Simulation summary

Formula, Symmetry, Case, Method, Remark, "Defect–dislocation binding energy at EF = EV + 0.64 eV, positive for attraction [eV]", "Defect–dislocation binding energy at EF = EV + 2.23 eV, positive for attraction [eV]"
SiC, #216, "C-site N at the 90° Si-core Shockley partial, Burgers vector 1/6⟨112⟩, line along ⟨110⟩, glide plane (111), core structure: glide set, with the double-period reconstruction, one defect per 12.3 Å of line", HSE06 on r²SCAN geometries, the same calculation in r2SCAN missed its lab check in Si, 0.37, 0.37